crystal & symmetry & case & method & remark & equilibrium activation energy of diffusion by V vacancies, from its most stable site (V-rich) [eV] & equilibrium activation energy of diffusion by N vacancies, from its most stable site (V-rich) [eV] & equilibrium activation energy of diffusion by V vacancies, from its most stable site (N-rich) [eV] & equilibrium activation energy of diffusion by N vacancies, from its most stable site (N-rich) [eV] \\
\hline
VN & P-6m2, hexagonal & solute In atoms, chemical-potential range limited by precipitation of the pure elements or by vacancies forming spontaneously, without other compounds as competing phases & PBEsol on r2SCAN geometries & the same calculation in r2SCAN missed its lab check; a structure wasn't relaxed in its final electronic state; this route is in doubt & 6.84 & 7.44 & 4.09 & 15.71 \\